First-principles data

Cu1 Hf3 (space group P4/mmm) by SevenNet-0 (machine-learned potential) -> formation energy -0.1 eV/atom
Ge1 Se1 Te1 (space group P2_1/m) by PET-MAD-S 1.6 (machine-learned potential) (remark: doubtful: it includes the strain energy of another functional's geometry) -> formation energy -0.1 eV/atom
Mg2 Sn1 Te3 (space group P-3m1) by LDA -> formation energy -0.6 eV/atom
Cd12 V1 (space group Im-3) by MACE-MPA-0 (machine-learned potential) -> formation energy 0.1 eV/atom
ordered Ba0.25Sr0.75O (space group Cmmm) by MACE-MPA-0 (machine-learned potential) -> formation energy -2.8 eV/atom
CoAgPtNiAl4 (space group Pmmm) by vdW-DF-C09 (remark: doubtful: it includes the strain energy of another functional's geometry) -> formation energy -0.6 eV/atom
Ga2 S2 Se3 Zn2 (space group P-3m1) by HSE06+D3(BJ) -> formation energy -0.8 eV/atom
thortveitite (Sc2Si2O7) (space group C2/m) by r2SCAN -> formation energy -3.4 eV/atom
W3Se5Te (space group Cm) by rev-vdW-DF2 -> formation energy -0.5 eV/atom
Cd2 Ga3 Mg1 Sc6 (space group C2/m) by PBEsol -> formation energy -0.4 eV/atom
VNiSi (space group Pnma) by rSCAN (remark: doubtful: it includes the strain energy of another functional's geometry) -> formation energy -0.6 eV/atom
V3C (space group Pnma) by PET-OMAD-S (machine-learned potential) (remark: doubtful: it relaxed to a cell whose proportions differ from the given one's by over 8%) -> formation energy -0.4 eV/atom
Au3 Pt2 (space group I4/mmm) by MACE-MPA-0 (machine-learned potential) -> formation energy 0.1 eV/atom
Ca1 O5 Te2 (space group C2/c) by SevenNet-l3i5+D3(BJ) (machine-learned potential) -> formation energy -1.7 eV/atom
Se4 Ta2 Te2 Zr1 (space group P3m1) by rev-vdW-DF2 -> formation energy -0.8 eV/atom
Na2LiCoH6 (space group Fm-3m) by RPA@PBEsol (remark: doubtful: it includes the strain energy of another functional's geometry) -> formation energy -0.3 eV/atom
Bi1 Ga1 O6 Zn2 (space group R3) by HSE06 -> formation energy -1.3 eV/atom
Ge1 Hf2 Nb1 O8 (space group Cmmm) by MACE-MPA-0 (machine-learned potential) -> formation energy -2.9 eV/atom
Cl3 Cu1 Li1 (space group Cmc2_1) by HSE06+D3(BJ) (remark: doubtful: it includes the strain energy of another functional's geometry) -> formation energy -1.2 eV/atom
Ag3 Al1 (space group Pm-3m) by r²SCAN+rVV10 -> formation energy 0.0 eV/atom
Ga7AlS8 (space group P3m1) by vdW-DF2 -> formation energy -0.8 eV/atom
B3 Cr2 Y2 (space group C2/m) by RPA@r²SCAN -> formation energy -0.2 eV/atom
Tl3BiTe4 (space group I4/mmm) by PET-MAD-S 1.6 (machine-learned potential) -> formation energy -0.3 eV/atom
Fe1 N2 Ti7 (space group Fm-3m) by AM05 (remark: not the ground state) -> formation energy -0.8 eV/atom
Ba2 Ge1 Mg6 Si2 (space group Imm2) by r2SCAN -> formation energy -0.3 eV/atom
Au4 In3 Sb1 (space group P2/c) by LDA (remark: doubtful: it includes the strain energy of another functional's geometry) -> formation energy -0.1 eV/atom
WSnS4 (space group P-6m2) by r²SCAN+D3(BJ) -> formation energy -0.5 eV/atom
O1 Sb1 Se1 (space group I4/mmm) by HSE06 (remark: doubtful: it includes the strain energy of another functional's geometry) -> formation energy -0.6 eV/atom
HfSn3S6Se2 (space group P3m1) by r²SCAN+rVV10 (remark: doubtful: it includes the strain energy of another functional's geometry) -> formation energy -0.9 eV/atom
Mg1 O4 Sn1 Zn2 (space group P2/m) by MS-B86bl (remark: doubtful: it includes the strain energy of another functional's geometry) -> formation energy -1.3 eV/atom
SnMo3SSe7 (space group Pm) by r²SCAN-L (remark: doubtful: it includes the strain energy of another functional's geometry) -> formation energy -0.5 eV/atom
Ba1 Bi1 O6 Pt1 (space group P-31c) by TM (remark: doubtful: it includes the strain energy of another functional's geometry) -> formation energy -1.3 eV/atom